Computed values

1. bare tetragonal SrTiO3(001), SrO-ended, ordered monolayer of the sulfonic acid C12H26O3S (R-SO3H → RSO3* + H*, R = dodecyl, H* on a surface anion), 4.95 molecules/nm², 3 per cell: rev-vdW-DF2 (remark: this kind of calculation missed its lab check; such tilts were far too large) average angle between the molecular tails and the surface normal 30 deg
2. near-interface V_O–N defect in the m-HfO$_2$(001)/a-SiO$_2$ stack, distance to interface 1 = 5.9 Å, in m-HfO$_2$: TASK (remark: one site in one model; one charge is only metastable; a nearby site is lower; a lower state of another sort isn't counted; the same calculation in HSE06 missed its lab check) thermodynamic transition level ε(+5/+4) referenced to the valence band maximum of monoclinic HfO$_2$ -0.03 eV
3. O_i near the a-HfO$_2$/a-InGaZnO$_4$ interface, d = 0.7 Å into a-InGaZnO$_4$ (interface 1), coordination 1 In + 1 O for charge +1 and 1 Ga + 1 In + 1 Zn for charge -2: HISS (remark: one site in one model; the defect moves or rebonds away from this site; its depth differs with its charge; the same calculation in HSE06 missed its lab check) effective correlation energy U_eff at charge state 0 1.34 eV
4. hydroxylated wurtzite ZnO(10$\bar{1}$0) (OH_t 3.0 nm⁻², OH_br 3.0 nm⁻², H$_2$O 3.0 nm⁻²), surface Zn atom (bonded to 4 O, and to O of the adsorbate; 1.4 Å below the adsorbate-free surface's top heavy atom) beside reacted acetic acid (split into C2H3O2 (on Zn) and H (on O)), θ = 0.75 nm⁻²: r2SCAN on r2SCAN+rVV10 geometries (remark: other products may be lower) ground-state q$_{Bader}$(Zn) 1.35 e, q$_{Bader}$(Zn) with the core hole (hole charge included) 1.94 e
5. the reaction HCOOH* → HCO* + OH* on Ir(111) precovered with 2.5 Me-amd per nm², 1.61 nm² cell, Me-amd: N,N'-dimethylacetamidinate: rev-vdW-DF2 (remark: not checked against measurements) ΔE of reaction with adsorbates at infinite separation 0.20 eV
6. Ru(0001)/β-Si$_3$N$_4$(0001) CSL heterointerface containing Pd, Γ = 1/1.58 atoms/nm², 25:3 interface supercell, twisted by 30°, Si$_3$N$_4$ lattice strained 2.6% and 2.6%: DFT-r2SCAN (remark: not checked against measurements; an idealized interface, with no sites tried inside the Si3N4; the fracture surfaces are metastable) E$_{seg}$^FS, solute from a bulk substitutional site in Ru to the Ru fracture surface (negative = binding) -0.90 eV
7. CHCCHCHCC adsorbate on D0₂₃-type ZrAl$_3$(110), Al termination: RPBE//rev-vdW-DF2 (remark: the same calculation in rev-vdW-DF2 missed its lab check) ΔE$_f$ [CH$_4$(g)/H$_2$(g) reference] 9.55 eV
8. low-cristobalite SiO$_2$(101) carrying 4.9 single (Q³) SiOH groups per 100 Å², reaction Y-O-H* + SiH3(NiPr2) → Y-O-SiH3* + HNiPr2 (next cycle's ligand exchange; following O-H* + YCp3 → O-Y(C5H5)2* + CpH and then O-Y(C5H5)2* + H2O → O-Y(C5H5)(OH)* + CpH and then O-Y(C5H5)(OH)* + H2O → O-Y(OH)2* + CpH; the grafted Y is bonded to three O and one OH of the surface), periodic cell with a 1.63 nm² cross section: r2SCAN+rVV10 (remark: a surface group had already gained or lost an atom, unlike in the equation; the reference surface relaxed to a lower form; the starting fragment isn't quite the equation's) saddle-point distance R(H···N) of the bond formed in the reaction 1.40 angstrom, saddle-point distance R(Si···O) of the bond formed in the reaction 1.69 angstrom, TS bond length of the scissile O-H bond 1.17 angstrom, TS bond length of the scissile Si-N bond 2.03 angstrom, saddle-point imaginary-mode frequency (lower bound) 1168 1/cm
9. amorphous gallium zinc oxide with an atomic Ga:Zn ratio of 1:2, O atom (neighbours Ga at 1.89 Å (which has 4 O), Ga at 1.90 Å (4 O), Zn at 1.97 Å (4 O)), defect-free, melt-quenched sample 5, broadened by 1 eV, energy scale aligned to the experimental peak of ZnO: r2SCAN with half a core hole (remark: not checked against measurements; a learned potential made the glass) peak absorption cross section at the oxygen K edge (1st peak out of 3) 1.28 Mb, peak absorption cross section at the oxygen K edge (2nd peak out of 3) 0.79 Mb, photoabsorption cross-section σ at the 3rd of 3 O K-edge peaks 0.64 Mb
10. CH$_3$O(ad) on a Rh(111) slab preloaded with 1.9 acac ligands per nm², 1.57 nm² cell, acac: acetylacetonate: RPBE//rev-vdW-DF2 (remark: the same calculation in rev-vdW-DF2 missed its lab check on clean surfaces) formation energy relative to CH$_4$(g), H$_2$O(g) and H$_2$(g) 1.76 eV
11. GaN, potassium at the gallium position, charge state -2: DFT-r2SCAN (remark: such values missed their lab check, which had only other elements) initial-state ΔE$_B$(Ga 2p) w.r.t. perfect crystal (avg. of 8 atoms at r = 3.2 Å from defect center, lower-valued of 2 site types at this r) -0.92 eV, mean Ga 2p BE shift vs. defect-free bulk in the initial-state approximation (3 atoms 3.2 Å from the defect centre, higher-valued of 2 groups at this distance) -0.84 eV
12. Ge(100)-(2×1):H, one H per surface dimer atom, reaction Ge-H* + AlCl3 → Ge-AlCl2* + HCl (ligand exchange on a hydrogen-ended surface), 1.28 nm² slab cell: transition-state theory on r2SCAN+rVV10 (remark: not checked against measurements; a higher saddle may lie on the way; other bonds change too; the products lie above the transition state) lg(k/s⁻¹), adsorbed state → TS, at 300 °C 1.9, lg(k/s⁻¹), adsorbed state → TS, at 400 °C 3.6
13. α-Al$_2$O$_3$ (R$\bar{3}$c, no. 167), gallium–hydrogen complex (Ga$_{\mathrm{Al}}$–H$_{\mathrm{i}}$), spin-1/2 center with charge 0 and roughly C3 symmetry: DFT-HSE06 (remark: this charge is never the stable one) N↑ − N↓ summed over all Al atoms 0.01 electrons, N↑ − N↓ summed over all Ga atoms 0.01 electrons, N↑ − N↓ summed over all H atoms 0.64 electrons, N↑ − N↓ summed over all O atoms 0.35 electrons
14. β-Si$_3$N$_4$, rhenium at the silicon position, charge 0, spin 1/2, about Cs symmetry, nucleus: Si with 4 N at 1.72 to 1.74 Å, 3.31 Å from the atom with the most spin, mean of 2 alike: DFT-HSE06 (remark: the isotropic part lacks core polarization) isotropic HFCC of ²⁹Si -29.8 MHz, A$_{dip}$(²⁹Si) (A∥ = A$_{iso}$ + 2A_dip) -1.91 MHz
15. interstitial Sb in amorphous La$_2$O$_3$, defect charge +3, ensemble average over cells: DD-PBE0 on r2SCAN geometries (remark: not checked against measurements; a learned potential made the glass; a saddle is unconfirmed; a lower path may be missing; the glass settles at the lowest site, which raises the barrier) migration energy barrier to a distance of 10 Å, referenced to the lowest site 7.20 eV
16. arsenic vacancy (V_As) in the vicinity of the Al$_2$O$_3$/In$_{0.5}$Ga$_{0.5}$As(110) interface, 0.6 Å into the In0.5Ga0.5As from interface 1, the upper (110) face of In0.5Ga0.5As against Al2O3, at a site bonded to 1 Al + 2 Ga + 1 In, Fermi level at the VBM of In0.5Ga0.5As, against grey As: HISS (remark: one site in one model; not checked against measurements) E^f (q = +3) 0.69 eV, E^f (q = +2) 0.79 eV, E^f (q = +1) 0.50 eV, E^f (q = 0) 1.26 eV
17. gaseous GaMe2(NCO), name: (isocyanato)dimethylgallium: binary-encounter-Bethe (BEB) theory on G0W0 levels//ωB97X-D3(BJ) (remark: not checked against measurements) total ionization cross section at an incident electron energy of 12 eV 0.347 Å², total ionization cross section at an incident electron energy of 15 eV 1.40 Å², total ionization cross section at an incident electron energy of 20 eV 4.42 Å², total ionization cross section at an incident electron energy of 30 eV 8.84 Å², total ionization cross section at an incident electron energy of 50 eV 12.8 Å², total ionization cross section at an incident electron energy of 70 eV 13.8 Å²
18. interstitial H near the HfSiO$_4$/Si(001) interface, 0.1 Å into the Si from interface 2, the lower (001) face of Si against HfSiO4, bonded to 1 O at charge +1, bonded to 1 Si at charge -1: TASK (remark: one site in one model; its rebonding leaves an atom further out short of a bond; the same calculation in HSE06 missed its lab check) energy of the +1/-1 charge transition level above the valence-band maximum of silicon 0.44 eV
19. bare (111)-oriented gold surface, ordered monolayer of the sulfonic acid C18H38O3S (R-SO3H → RSO3* + ½ H2, R = octadecyl), 3.43 molecules/nm², 1 per cell: rev-vdW-DF2 (remark: without the herringbone reconstruction) number of gauche defects in the chains 0 per cell, mean number of adsorbate–substrate bonds 2 per molecule, average distance from the adsorbate's O to the surface Au atoms it is bonded to 2.28 angstrom
20. Al$_3$Ru$_2$ (I4/mmm, no. 139), vacancy-mediated migration of copper, replacing aluminum, with an aluminum-site vacancy as its partner: DFT-r2SCAN QTAIM (Bader) net atomic charge of Cu at the saddle point -0.57 e, magnetic moment of Cu at the transition state 0 μB, relaxation volume at the saddle point -8.4 Å³, closest Cu-Al contact in the saddle-point configuration 2.45 angstrom, closest Cu-Ru contact in the saddle-point configuration 2.56 angstrom
21. anion-doped polar o-ZrO$_2$ with 3.12% of the anion sites occupied by N and 1.56% of the O sites vacant as charge compensation, (111) film, +2% biaxial strain, Zr$_{32}$O$_{61}$N$_2$ supercell, uniform polarization reversal via the tetragonal phase: DFT (LDA) (remark: the same calculation in r2SCAN+rVV10 missed its lab check; probably an upper bound; the tetragonal structure is distorted; real films switch at far lower fields) homogeneous-switching coercive field from the path's steepest slope, forward 6.5 MV/cm, E$_c$ (intrinsic, max. path slope, backward) 4.9 MV/cm
22. Mo-site Cl substitution at the coincidence interface joining tetragonal MoSi$_2$(110) to TiN(001), Γ = 1/1.06 atoms/nm², 6:12 interface supercell, twisted by 1.7°, TiN lattice strained 2.7% and -3.8%: RPBE (remark: the same calculation in r2SCAN missed its lab check; an idealized interface, with no sites tried inside the TiN; a lower, rearranged form on a fracture surface isn't counted) Rice-Wang change in cleavage work per impurity atom (negative when embrittling), impurity left on the TiN side of the cleaved interface -2.83 eV
23. Ta$_2$C (P$\bar{3}$m1, no. 164), vacancy-mediated migration of calcium, replacing tantalum, with a tantalum-site vacancy as its partner: DFT-r2SCAN (remark: not checked against measurements; activation energies built on it missed their lab check) migration energy in the (001) plane 4.39 eV, upper limit on the migration energy for diffusion in all three dimensions 6.96 eV, peak energy of the highest impurity–vacancy exchange step, measured from the most strongly bound impurity–vacancy pair 3.03 eV
24. amorphous Ga-Zn oxide (Ga:Zn = 1:5), O atom (neighbours Ga at 1.80 Å (which has 4 O), Zn at 1.89 Å (4 O), Zn at 1.90 Å (4 O)), defect-free, quenched sample 3: DFT-r2SCAN (remark: not checked against measurements; a learned potential made the glass) initial-state chemical shift of the O 1s binding energy from its mean in the defect-free film -0.35 eV